| Formula | Case | Method | Remark | E_seg at the most stable site vs. the same site type in bulk NiSi (negative if bound) [eV] |
|---|---|---|---|---|
| B substituting for Si at the (101) twin boundary in MnP-type NiSi | 0.99 solute atoms per nm² | PBEsol | not checked against measurements; a lower structure may exist | -0.19 |